Crystal, Space group, Method, Result
CsMnRhCl6, P312, r²SCAN+U+rVV10, mean Bader basin volume (Cs) 38.5 Å³; mean Bader basin volume (Mn) 11.3 Å³; mean Bader basin volume (Rh) 13.2 Å³; mean Bader basin volume (Cl) 29.4 Å³
NbPt2Cu, P4/mmm, DFT-r2SCAN, mean Bader basin volume (Nb) 12.5 Å³; mean Bader basin volume (Pt) 18.1 Å³; mean Bader basin volume (Cu) 10.6 Å³
C9H8N2, Pc, r²SCAN+rVV10, mean Bader basin volume (C) 10.9 Å³; mean Bader basin volume (H) 6.1 Å³; mean Bader basin volume (N) 14.6 Å³
Mg14NiSn, P-6m2, DFT-r2SCAN, mean Bader basin volume (Mg) 12.1 Å³; mean Bader basin volume (Ni) 49.2 Å³; mean Bader basin volume (Sn) 52.2 Å³
MgPdF4, Cmmm, DFT-r2SCAN, mean Bader basin volume (Mg) 4.6 Å³; mean Bader basin volume (Pd) 14.5 Å³; mean Bader basin volume (F) 14.0 Å³
La2NbPt3Ge4, P-4m2, DFT-r2SCAN, mean Bader basin volume (La) 21.3 Å³; mean Bader basin volume (Nb) 16.9 Å³; mean Bader basin volume (Pt) 23.7 Å³; mean Bader basin volume (Ge) 17.1 Å³
Ti2FeRu2Rh3B2, Pbam, DFT-r2SCAN, mean Bader basin volume (Ti) 9.5 Å³; mean Bader basin volume (Fe) 10.4 Å³; mean Bader basin volume (Ru) 16.5 Å³; mean Bader basin volume (Rh) 16.0 Å³; mean Bader basin volume (B) 7.1 Å³
CuHg2GaSe4, I-4, r²SCAN+rVV10, mean Bader basin volume (Cu) 15.2 Å³; mean Bader basin volume (Hg) 26.4 Å³; mean Bader basin volume (Ga) 14.9 Å³; mean Bader basin volume (Se) 29.2 Å³
Zr2Pt9Ag, P4/mmm, DFT-r2SCAN, mean Bader basin volume (Zr) 11.3 Å³; mean Bader basin volume (Pt) 17.4 Å³; mean Bader basin volume (Ag) 13.9 Å³
Zn3Ta14S24, P1, DFT-r2SCAN, mean Bader basin volume (Zn) 13.3 Å³; mean Bader basin volume (Ta) 13.4 Å³; mean Bader basin volume (S) 21.6 Å³
C16H12Cd3N2O16, P-1, r²SCAN+rVV10, mean Bader basin volume (N) 11.8 Å³; mean Bader basin volume (H) 3.0 Å³; mean Bader basin volume (Cd) 14.5 Å³; mean Bader basin volume (C) 7.2 Å³; mean Bader basin volume (O) 16.5 Å³
C8H12ClN3O3S, P21, r²SCAN+rVV10, mean Bader basin volume (C) 7.5 Å³; mean Bader basin volume (H) 4.8 Å³; mean Bader basin volume (O) 15.4 Å³; mean Bader basin volume (N) 12.9 Å³; mean Bader basin volume (S) 25.6 Å³; mean Bader basin volume (Cl) 34.6 Å³